Computed values

## the reaction Ir(cod)(Cp)* → Ir(cyclo[CCH2CH2CHCHCH2CH2CH])(Cp)* + H* on Ir(111) precovered with 7.4 O per nm², 1.61 nm² cell, cod: 1,5-cyclooctadiene
harmonic transition-state theory on rev-vdW-DF2 results
remark: this method missed its lab check on clean surfaces' barriers; the barrier may be too high, as the path starts above the reactants' lowest state; may be too fast, as any rise to the separated fragments isn't counted
log10(k1/s⁻¹), forward step, T = 200 °C: 0.1
log10(k1/s⁻¹), forward step, T = 300 °C: 2.5
log10(k1/s⁻¹), forward step, T = 400 °C: 4.2

## monoclinic ZrO2 [P21/c], complex formed by fluorine on the oxygen site and magnesium on the zirconium site, charge 0, spin 1/2, on the O site with 3 Zr at a mean 2.09 Å, about C1 symmetry, nucleus: F with 1 Mg at 2.06 Å and 2 Zr at 2.16 to 2.26 Å, part of the defect, 2.74 Å from the atom with the most spin
HSE06 hybrid DFT results
remark: this charge is never the stable one; in a test radical the isotropic part was over 25% off the all-electron value
Fermi contact hyperfine constant for ¹⁹F: 4.12 MHz
axial component b of the fluorine-19 hyperfine interaction (A∥ = a_iso + 2b): 6.57 MHz

## post-reactive complex in the gas-phase reaction of SiF4 with CH3C(O)OH to give SiF3OC(CH3)(O) and HF, singlet
ωB97X-D3(BJ) results
H–F distance (bond formed in the reaction): 0.95 Å
Mayer bond order (MBO) of the H–F bond created during the reaction: 0.93

## C [Fd-3m], Ti substituting for C at the Lomer dislocation, Burgers vector 1/2⟨110⟩, line along ⟨110⟩, glide plane (001), core structure: 5/7 ring, one defect per 10.1 Å of line
dielectric-dependent r2SCAN hybrid on r2SCAN geometries results
remark: the same calculation in r2SCAN missed its lab check in Si; the crystal between the cell's cores is strongly sheared
dislocation binding energy of the defect with charge 0, positive if attractive: 7.12 eV

## gaseous BH2(CF3), name: (trifluoromethyl)borane
binary-encounter-Bethe (BEB) theory on G0W0 levels//ωB97X-D3(BJ) results
remark: not checked against measurements
total ionisation cross section σ_ion for 15 eV electrons: 0.120 Å²
total ionisation cross section σ_ion for 20 eV electrons: 1.13 Å²
total ionisation cross section σ_ion for 30 eV electrons: 3.51 Å²
total ionisation cross section σ_ion for 50 eV electrons: 6.02 Å²
total ionisation cross section σ_ion for 70 eV electrons: 7.01 Å²
total ionisation cross section σ_ion for 100 eV electrons: 7.40 Å²

## 3C-SiC [F-43m], Co on Si's site, 3C polytype, charge 0, spin 1/2, about Cs symmetry, nucleus: Co with 4 C at 1.93 to 1.94 Å, part of the defect and with the most spin
HSE06 hybrid DFT results
remark: transition-metal guests' couplings missed their lab check; the orbital term is left out, and may be large
⁵⁹Co Fermi contact coupling constant: -62.9 MHz
b(⁵⁹Co) (defined by A∥ = a + 2b): 123 MHz

## Ti2CN [I41/amd], iridium interstitial defect, an ordered alloy
PBEsol on r2SCAN geometries results
remark: not checked against measurements
solution energy of Ir relative to bulk Ir: 9.75 eV

## α-quartz SiO2, complex formed by arsenic on the silicon site and gallium on the silicon site, charge -1, spin 1/2, about C1 symmetry, nucleus: Ga with 4 O at 1.80 to 1.82 Å, part of the defect, 3.25 Å from the atom with the most spin
r2SCAN on HSE06 geometries results
remark: this charge is never the stable one; the isotropic part lacks core polarization; in a test radical the isotropic part was over 25% off the all-electron value
Fermi contact term for ⁶⁹Ga: 72.1 MHz
⁶⁹Ga anisotropic hyperfine parameter b (A∥ = a + 2b): 3.49 MHz

## zinc-blende Si0.5Ge0.5, niobium on the silicon site, an ordered alloy, charge -1, spin 1, about Td symmetry, nucleus: Si with 4 Ge at 2.38 to 2.40 Å, 3.96 Å from the atom with the most spin, mean of 12 alike
HSE06 hybrid DFT results
remark: the isotropic part lacks core polarization
²⁹Si principal hyperfine coupling constant (smallest in magnitude): -20.2 MHz
²⁹Si hyperfine parameter A2 (principal values ordered by magnitude): -20.2 MHz
²⁹Si principal hyperfine coupling constant of largest magnitude: -22.3 MHz

## Ru self-diffusion along the coincidence interface of Ru(0001) with Al-terminated α-Al2O3(0001), matched at 3:1 surface cells, rotated by 30°, Al2O3 strained by -1.6% and -1.6%
r2SCAN meta-GGA results
remark: this method missed its lab check; an idealized interface; not relaxed in its magnetic state; the cell's two interfaces act on each other across the thin layer
V_Ru migration barrier along [2-1-10]: 2.30 eV
V_Ru migration barrier along [01-10]: 2.30 eV

## CoCp(CO)2 adsorbed on bare GaN(10-10), coverage 1.01 per nm², intact
RPBE-D3//r2SCAN+rVV10 results
remark: not checked against measurements
adsorption energy E_ads (negative = exothermic): -2.29 eV

## Al-doped layered hexagonal ZnO with charge-compensating cation vacancies (Al on 8.33%, vacancies on 4.17% of cation sites), layers held flat, stress-free, one quasi-random Zn42Al4O48 cell
r2SCAN meta-GGA results
unit-cell dimension a: 3.405 Å
unit-cell edge c: 4.420 Å

## HF2⁻-induced Ge–O bond breaking in the oxidized-SiGe model compound Ge(OH)3-OSiH3 in water, 1 further explicit water, etchant at 1 mol/L, associative path
DLPNO-CCSD(T)/CBS//B3LYP-D4 plus ωB97M-V/SMD solvation results
remark: this method missed its lab check; with so few waters the separated reactants lie too high, so the etchant seems too reactive
Gibbs energy change ΔG for forming the prereaction complex from the separated reactants at 25 °C: 11.5 kJ mol⁻¹
Gibbs free energy change at 25 °C from the separated reactants to transition state 1 (Ge-F bond-forming step): 23.2 kJ mol⁻¹
free energy ΔG of the reaction intermediate referenced to infinitely separated reactants (adduct, 25 °C): 16.4 kJ mol⁻¹
free-energy change from the separated reactants to the second transition state (Ge–O bond scission accompanied by hydrogen transfer) at 25 °C: 34.1 kJ mol⁻¹
Gibbs free energy of the product complex relative to the separated reactants at 25 °C: 0.5 kJ mol⁻¹

## amorphous Ga2O3, Ga atom (bonded to 4 O; 3.53 Å from the defect) at interstitial H (charge -1; as H on metal; nearest metals Ga at 1.5 Å, Ga at 2.5 Å, Ga at 2.8 Å, Ga at 3.2 Å and Ga at 3.4 Å)
r2SCAN meta-GGA results
remark: such values missed their lab check; a learned potential made the glass; usually not the lowest form at this charge
⁷¹Ga quadrupolar coupling constant C_Q: -16.8 MHz
asymmetry parameter η of the electric field gradient tensor: 0.76

## Ti-for-S substitution in a freestanding 1T-phase HfS2 monolayer
r2SCAN+rVV10 results
remark: depends on the cell's size; the same atoms are lower as another defect; not checked against measurements
neutral-defect formation energy vs. hcp Ti and α-S: 4.79 eV

## nonpolar orthorhombic Pbcn polymorph of Hf0.5Zr0.5O2, clamped to the polar phase's (011) plane at +2% biaxial strain, in its own lowest orientation, one quasi-random Hf16Zr16O64 cell
r2SCAN+rVV10 results
remark: not checked against measurements
ΔE relative to the polar Pca2_1 film: 106.2 meV per formula unit

## Al3Zr [I4/mmm], complex formed by a nitrogen interstitial defect and a zirconium monovacancy, D023 structure
LAK + defect scattering theory results
remark: not checked against measurements; another form has nearly the same energy
average residual resistivity per at.% over crystal directions, dilute limit: 46.7 μΩ cm per at.%

## amorphous In-Zn mixed oxide with a molar In-to-Zn ratio of 1:2, O atom (bonded to 4 Zn; 3.21 Å from the defect) at an O vacancy holding one H (charge +1; as H on metal; the missing O was bonded to 4 Zn; nearest metals Zn at 1.9 Å, Zn at 1.9 Å, Zn at 2.4 Å, Zn at 3.1 Å and Zn at 3.2 Å)
r2SCAN meta-GGA results
remark: not checked against measurements; a learned potential made the glass; without the cell's charged background, about 0.2 eV higher per unit of positive charge; with the core hole its sign may differ
initial-state contribution to the O 1s binding energy shift from the average over O atoms in the defect-free film: -0.12 eV
defect-induced initial-state shift in the O 1s binding energy of the same atom: -0.08 eV

## the product complex of the gas-phase silylation Cu(iPr-amd) + SiH2Cl2 → Cu(SiHCl2) + HiPr-amd, singlet; HiPr-amd: N,N'-diisopropylacetamidine, iPr-amd: N,N'-diisopropylacetamidinate
ωB97M-V//ωB97X-D3(BJ) results
remark: not checked against measurements
H_rel (298 K, separated reactants as zero): -187.7 kJ mol⁻¹

## silicon vacancy close to the interface between an Al2O3 overlayer and 4H-SiC(0001), 5.9 Å into the 4H-SiC from interface 1, the Si face, (0001), of 4H-SiC against Al2O3, at a site bonded to 4 C
HSE06 hybrid DFT results
remark: one site in one model; the defect moves or rebonds away from this site
total spin magnetization in charge state +2: 0.00 μ_B
shortest C···C separation across the vacancy, charge state +2: 1.51 Å

## CH3C(C)C(C)CH2 adsorbed on the Al/Ru termination of RuAl(110)
RPBE//rev-vdW-DF2 results
remark: the same calculation in rev-vdW-DF2 missed its lab check
formation energy relative to CH4(g) and H2(g): 7.85 eV

## a shorted capacitor of wurtzite AlN (0001) between Ti-ended TiN(111) electrodes, 8 cation planes thick, rock-salt TiN strained to fit the film, abrupt single-domain model, with 1/3 N removed for each outermost cation at its top interface, polarized toward the top interface, planes counted from the interface that the polarization points away from
r2SCAN+rVV10 results
remark: not checked against measurements
cation–anion polar displacement along the film normal in cation plane 7: 0.59 Å

## gaseous Ta(NtBu)(NEtMe)2, name: (tert-butylimido)bis(ethylmethylamido)tantalum
G0W0@ωB97X-D3(BJ)//ωB97X-D3(BJ) results
remark: not checked against measurements
negative of the energy of occupied level 13 relative to vacuum, counted from the highest, degenerate levels grouped: 13.4 eV
negative of the energy of occupied level 14 relative to vacuum, counted from the highest, degenerate levels grouped: 13.9 eV
negative of the energy of occupied level 15 relative to vacuum, counted from the highest, degenerate levels grouped: 14.0 eV
negative of the energy of occupied level 16 relative to vacuum, counted from the highest, degenerate levels grouped: 14.7 eV
negative of the energy of occupied level 17 relative to vacuum, counted from the highest, degenerate levels grouped: 14.7 eV
negative of the energy of occupied level 18 relative to vacuum, counted from the highest, degenerate levels grouped: 15.2 eV

## isolated Al(ads) on biaxially strained Ta(110) (ε = −3%, compressive)
r2SCAN+rVV10 results
adatom–Ta bond length (shortest) at the most stable site: 2.64 Å
had at the global-minimum site (zero at the clean surface's outermost atom): 1.96 Å
atoms-in-molecules (AIM) charge at the lowest-energy site: 0.16 e
magnitude of the Hirshfeld atomic spin population N↑ − N↓ of the adatom at the minimum-energy site: 0.00 μ_B

## Cl elimination from adsorbed RhCl(CO)2 to adsorbed Rh(CO)2 on Si-terminated RhSi(011) (MnP-type, lattice axes b < a < c) carrying 7.6 I/nm², 1.58 nm² cell
optB88-vdW//rev-vdW-DF2 results
remark: the same calculation in rev-vdW-DF2 missed its lab check on clean surfaces' barriers; the saddle is mainly another motion than the bond's breaking; it binds differently on the clean surface
coverage-induced shift of the transition-state energy from its clean-surface value, both relative to the gas phase: 3.09 eV

## a-Si3N4 with coverages of 4.3 nm⁻² for F and 4.3 nm⁻² for NH, etch step (*N)2(*NH)SiF + HF(g) → (*N)(*NH)SiF2 + *NH (HF breaking the Si-N back bond (to *N)), at the Si that starts bonded to F at 1.59, N at 1.69, N at 1.80 and N at 1.84 Å, whose 1.80 Å bond breaks, 1.16 nm² cell
rev-vdW-DF2//r2SCAN+rVV10 results
remark: r2SCAN+rVV10 missed its lab check on barriers; a ligand bridges two atoms, which the equation doesn't show; its edge-sharing tetrahedra may be unusually reactive; one patch of a glass that a learned potential made; one site of one small amorphous model; the surface is metastable, as it has a lower form
backward barrier: 0.78 eV

## vapor-phase protolysis WO2Cl2 + HN(CH3)2 -> WO2(N(CH3)2)Cl + HCl
transition-state theory with Eckart tunneling on PBE0-D3(BJ)//ωB97X-D3(BJ) results
remark: the same calculation in ωB97M-V missed its lab check on rates
common logarithm of the high-pressure limiting rate coefficient in cm³ molecule⁻¹ s⁻¹ at 100 °C: -18.9
common logarithm of the high-pressure limiting rate coefficient in cm³ molecule⁻¹ s⁻¹ at 200 °C: -18.0
common logarithm of the high-pressure limiting rate coefficient in cm³ molecule⁻¹ s⁻¹ at 300 °C: -17.4
common logarithm of the high-pressure limiting rate coefficient in cm³ molecule⁻¹ s⁻¹ at 400 °C: -16.9

## Mo(110) (clean), band of the rock of CH3 bonded to N (the 3rd highest in wavenumber of 4 such; one mode per cell) at the reacting site after the step SiMe3(NMe2) → SiMe3* + NMe2*, 1.1 nm² cell
r2SCAN+rVV10 results
remark: such values missed their lab check in r2SCAN+rVV10; the product may have lower forms
wave number (harmonic): 1075 cm-1
harmonic vibrational frequency upon H-to-D isotopic substitution: 828 cm-1

## RhAl [Pm-3m], randomly distributed substitutional Si on Al sites, 11.8 per 100 lattice sites, or 24% of the Al sites
DFT (PBEsol) results
remark: a cell changed shape, which a film might not allow
typical nearest-neighbour Si–Si separation: 3.02 Å
typical dNN(Si→Al): 2.91 Å
typical dNN(Si→Rh): 2.49 Å
typical nearest-neighbour Al–Al separation: 2.88 Å
typical dNN(Al→Rh): 2.55 Å
typical nearest-neighbour Rh–Rh separation: 2.87 Å

## GaAlAs2 (P-4m2) with Te on 3.12% of the As sites (6.8×10²⁰ cm⁻³), ordered alloy, periodic array of neutral dopants, at the undoped r2SCAN lattice, no spin-orbit coupling
TASK on r2SCAN geometries results
remark: not checked against measurements
n/ND: 1

## wet chemical oxidation of the Si-Ge bond in SiGe (cluster model SiH(GeH3)(OH)-GeH3) by ClO⁻ in water, 3 further explicit waters, etchant at 1 mol/L, one-step oxidation
ωB97M-V/SMD//B3LYP-D4 results
remark: this method missed its lab check; only the oxidant's O transfer was searched, and its Cl transfer may be much faster; ωB97M-V's barriers for Ge and SiGe are far above those from measured etch rates
gas-phase electronic component of the free-energy barrier at 25 °C: -97.4 kJ mol⁻¹
ΔΔG‡_solv (continuum model, 25 °C): 65.1 kJ mol⁻¹
ZPE contribution to ΔG‡ at 25 °C: 11.9 kJ mol⁻¹
thermal enthalpy part of the Gibbs energy barrier at 25 °C: -2.5 kJ mol⁻¹
−TΔS contribution to ΔG‡ at 25 °C: 62.4 kJ mol⁻¹

## ordered In0.25Al0.75As [P-43m], sulfur on the arsenic site, an ordered alloy
DD-RSH-CAM results
remark: a further charge may be stable; this method missed its lab check
most positive stable charge state: 1 e
lowest stable charge state: -1 e